Mg3ZnSe4 [P3m1] was studied in GGA-PBEsol, where its hole mass (harmonic mean over directions) equals 0.424 m_e. Within GGA-PBE, lutetium niobate (LuNbO4) [No. 65] is found to have a hole mass (harmonic mean over directions) of 3.462 m_e. Within DFT-LDA, gallium aluminum arsenide (Ga2AlAs3) [No. 156] (on the lattice of Ga2AlP3) is found to have a hole mass (harmonic mean over directions) of 0.175 m_e. A 2D sheet of lead tin sulfide (PbSnS2) (-0.75% biaxial strain in its plane) was studied in GGA-PBEsol, where its hole mass (harmonic mean over directions) equals 0.319 m_e. ordered WSe1.25Te0.75 [No. 156] (-3.6% biaxial strain in the (0001) plane) was studied in DFT-LDA, where its hole mass (harmonic mean over directions) equals 0.964 m_e. Within PBEsol+D3, Ga8SnGeO16 [P-1] (-2% biaxial strain in the (010) plane) (remark: doubtful) is found to have a hole mass (harmonic mean over directions) of 2.955 m_e. magnesium orthosilicate (Mg2SiO4) [No. 227] (-0.8% uniaxial strain along [110]) was studied in mBJ (remark: doubtful), where its hole mass (harmonic mean over directions) equals 2.622 m_e. Within GGA-PBE, ordered Mg0.375Zn0.625O [No. 156] (+3% uniaxial strain along [1-100], other dimensions held) is found to have a hole mass (harmonic mean over directions) of 0.845 m_e, an energy relative to the unstrained cell of 6.342 meV/atom and a uniaxial stress, positive in tension of 5.386 GPa. Within r²SCAN, ScTaO4 [P-4m2] (on the lattice of YTaO4) (remark: doubtful) is found to have a hole mass (harmonic mean over directions) of 1.742 m_e. Within PBE+D3(BJ), ordered MoSe1.5Te0.5 [No. 25] (-2.25% biaxial strain in the (010) plane, other dimensions held) is found to have a hole mass (harmonic mean over directions) of 0.620 m_e, an energy relative to the unstrained cell of 14.75 meV/atom and a mean in-plane stress, positive in tension of -5.112 GPa. Hf4SO7 [P1] (+1% uniaxial strain along [010]) was studied in GGA-PBE, where its hole mass (harmonic mean over directions) equals 1.536 m_e. Within GFN1-xTB (tight binding), beta-silicon nitride [No. 176] (-0.5% uniaxial strain along [0001]) is found to have a hole mass (harmonic mean over directions) of 1.712 m_e, an energy relative to the unstrained cell of 0.288 meV/atom and a uniaxial stress, positive in tension of -1.632 GPa. BiNbC2 [P63mc] (at 1 GPa) was studied in r2SCAN+D3(BJ), where its hole mass (harmonic mean over directions) equals 0.395 m_e. Within GGA-PBEsol, Zn2Na2CS [No. 99] is found to have a hole mass (harmonic mean over directions) of 0.858 m_e. Within GGA-PBE, SnSi3O8 [C2/m] is found to have a hole mass (harmonic mean over directions) of 1.341 m_e. CdCs2Te2O6 [No. 166] was studied in GGA-PBEsol (remark: doubtful), where its hole mass (harmonic mean over directions) equals 1.905 m_e. Within GGA-PBE, orthorhombic tridymite (silica) [No. 20] (-3% uniaxial strain along [010]) (remark: doubtful) is found to have a hole mass (harmonic mean over directions) of 2.056 m_e. Within AM05, cubic barium titanate (remark: doubtful) is found to have a hole mass (harmonic mean over directions) of 1.095 m_e. Within r²SCAN, scandium titanium oxide (Sc2Ti2O7) [No. 12] (-0.75% biaxial strain in the (010) plane) (remark: doubtful) is found to have a hole mass (harmonic mean over directions) of 1.345 m_e. indium gallium nitride (InGa2N3) [No. 119] (-2% uniaxial strain along [001]) was studied in GGA-PBEsol, where its hole mass (harmonic mean over directions) equals 0.224 m_e, its energy relative to the unstrained cell equals 2.109 meV/atom and its uniaxial stress, positive in tension equals -2.522 GPa. Within r²SCAN, LaBaNaTeO6 [No. 216] (remark: doubtful) is found to have a hole mass (harmonic mean over directions) of 1.461 m_e. Within GGA-PBEsol, strontium zirconium tin oxide (Sr2ZrSnO6) [No. 87] (+1.5% biaxial strain in the (100) plane, other dimensions held) (remark: doubtful) is found to have a hole mass (harmonic mean over directions) of 2.342 m_e and an energy relative to the unstrained cell of 6.662 meV/atom. PtSn3S7Se [No. 160] (+0.5% uniaxial strain along [0001]) was studied in PW91, where its hole mass (harmonic mean over directions) equals 0.923 m_e. Within GGA-PBEsol, cesium gallium telluride (CsGaTe2) [No. 15] (-2% biaxial strain in the (010) plane) (remark: doubtful) is found to have a hole mass (harmonic mean over directions) of 0.769 m_e.